First-principles data

crystal, system, method, remark, result
InGaZnO4 quenched into the amorphous state at 3 K ps⁻¹, "O atom (bonded to 2 In and 2 Zn at 2.00 to 2.15 Å), pristine, quenched model 5", DFT-r2SCAN, such values missed their lab check; a learned potential made the glass, quadrupole coupling C_Q of ¹⁷O -4.37 MHz; field-gradient asymmetry η 0.53
amorphous In-Ga-Zn-O (In:Ga:Zn = 4:2:3), "O atom (bonded to 4 In; 2.74 Å from the defect) at an O vacancy holding one H (charge +1; as H on metal; the missing O was bonded to 3 In and 1 Zn; nearest metals In at 1.9 Å, Zn at 2.0 Å, In at 2.5 Å, In at 3.1 Å and Zn at 3.5 Å)", DFT-r2SCAN, such values missed their lab check; a learned potential made the glass, quadrupole coupling C_Q of ¹⁷O -2.36 MHz; field-gradient asymmetry η 0.54
amorphous In-Ga-Zn-O (In:Ga:Zn = 1:3:2), "O atom (bonded to 2 In, 1 Ga and 1 Zn at 1.87 to 2.24 Å), pristine, quenched model 2", DFT-r2SCAN, such values missed their lab check; a learned potential made the glass, quadrupole coupling C_Q of ¹⁷O -2.57 MHz; field-gradient asymmetry η 0.36
amorphous In-Ga-Zn-O (In:Ga:Zn = 3:2:1), "O atom (bonded to 3 In and 1 Ga; 2.58 Å from the defect) (the lower in coupling of 2 such) at an O vacancy holding one H (charge +1; as H on metal; the missing O was bonded to 2 In and 2 Ga; nearest metals Ga at 2.1 Å, In at 2.2 Å, In at 2.2 Å, Ga at 2.4 Å and In at 3.5 Å)", DFT-r2SCAN, such values missed their lab check; a learned potential made the glass, quadrupole coupling C_Q of ¹⁷O -3.09 MHz; field-gradient asymmetry η 0.21
amorphous In-Ga-Zn oxide (In:Ga:Zn = 1:2:1), "O atom (bonded to 1 In, 1 Ga and 1 Zn at 1.84 to 2.14 Å), defect-free, quenched sample 2", HSE06 on r2SCAN geometries, such values missed their lab check; a learned potential made the glass, quadrupole coupling C_Q of ¹⁷O 5.05 MHz
amorphous In-Ga-Zn-O (In:Ga:Zn = 4:1:1), "O atom (bonded to 3 In and 1 Ga; 2.73 Å from the defect) at interstitial H (charge -1; as H on metal; nearest metals Zn at 1.6 Å, In at 1.8 Å, In at 3.0 Å, Ga at 3.2 Å and In at 3.2 Å)", DFT-r2SCAN, such values missed their lab check; a learned potential made the glass; usually not the lowest form at this charge, quadrupole coupling C_Q of ¹⁷O 2.81 MHz; field-gradient asymmetry η 0.17
non-crystalline In2O3, "O atom (bonded to 3 In at 2.07 to 2.14 Å), pristine, quenched model 2", HSE06 on r2SCAN geometries, such values missed their lab check; a learned potential made the glass, quadrupole coupling C_Q of ¹⁷O 5.03 MHz
amorphous Ga2O3, "O atom (bonded to 3 Ga at 1.84 to 2.04 Å), defect-free, quenched sample 1", LAK on r2SCAN geometries, such values missed their lab check; a learned potential made the glass, quadrupole coupling C_Q of ¹⁷O 5.79 MHz
amorphous In-Ga-Zn-O (In:Ga:Zn = 1:4:1), "O atom (bonded to 2 In and 1 Ga at 1.89 to 2.20 Å), pristine, quenched model 2", LAK on r2SCAN geometries, such values missed their lab check; a learned potential made the glass, quadrupole coupling C_Q of ¹⁷O 4.93 MHz
amorphous In-Ga-Zn-O (In:Ga:Zn = 1:1:2), "O atom (bonded to 2 In and 2 Zn; 2.74 Å from the defect) at an O vacancy holding one H (charge -1; as H on metal; the missing O was bonded to 1 In, 1 Ga and 2 Zn; nearest metals In at 1.7 Å, In at 2.1 Å, Zn at 2.2 Å, Ga at 2.7 Å and Zn at 3.2 Å)", DFT-r2SCAN, "such values missed their lab check; a learned potential made the glass; metals trap two of the electrons, and in HSE06 such forms are almost never as stable as charge +1; includes a lasting rearrangement of the glass", quadrupole coupling C_Q of ¹⁷O -2.75 MHz; field-gradient asymmetry η 0.56
amorphous indium-zinc oxide (1:2 In:Zn), "O atom (bonded to 2 In and 2 Zn at 2.01 to 2.26 Å), pristine, quenched model 2", HSE06 on r2SCAN geometries, such values missed their lab check; a learned potential made the glass, quadrupole coupling C_Q of ¹⁷O 2.35 MHz